[HSE06] MgZnHg2Te4 (I-42m): calculated energy gap = 1.1 eV
[PBEsol] Cr5Ir (P4/mmm), +1.5% (001) biaxial strain: calculated energy gap = 0.0 eV
[r2SCANh] HfCrRuAl (F-43m), +2.4% (111) biaxial strain: calculated energy gap = 0.3 eV
[DD-r2SCANH] cesium uranate (Cmmm), +1% uniaxial strain parallel to [100] (remark: doubtful: the step to a band edge, which was taken from another method's bands, may not hold here): calculated energy gap = 6.0 eV
[HSE06] Ba5Bi2OSe (P4/mmm): calculated energy gap = 1.1 eV
[r²SCAN] Rh4Zn3Bi (I4/mmm): calculated energy gap = 0.0 eV
[r²SCAN] antimony (Cmmm): calculated energy gap = 0.0 eV; vs observed: Sb (amorphous): band gap 0.1 eV
[HSE06] aluminum (Im-3m), P = 10 GPa: calculated energy gap = 0.0 eV; vs observed: Al (Fm-3m) at ambient pressure: band gap 0 eV (a metal, no gap)
[DD-r2SCANH] 2H-CuAlO2 (P63/mmc): calculated energy gap = 3.8 eV
[r²SCAN] La2YCu3O6 (C2/m): calculated energy gap = 2.8 eV
[r2SCAN+SOC] IrAsF6 (R-3): calculated energy gap = 1.7 eV
[evGW0@r2SCAN] SrTaNO2 (Ima2), -3% (001) biaxial strain: calculated energy gap = 1.9 eV; vs observed: unstrained SrTaNO2 (I4/mcm): optical gap 2.1 eV (powder, diffuse reflectance onset)
[HSE06] Sc5GaN6 (C2/m), +3% biaxial strain in (001), no Poisson relaxation: calculated energy gap = 1.4 eV
[TASK] titanium triselenide (Cmcm), -2.4% (010) biaxial strain: calculated energy gap = 0.0 eV
[HSE06] Pt2Ag3 (I4/mmm): calculated energy gap = 0.0 eV
[HSE06] Mg2BeZn2Te5 (I-4m2), -1.6% uniaxial strain parallel to [110]: calculated energy gap = 2.7 eV